Simulation summary

## La3NiAlSe7 [P63]
r2SCAN results
density ρ: 5.67 g/cm3
E_hull (compound itself excluded from the hull): -10 meV per atom
cohesive energy per atom: 4.91 eV atom⁻¹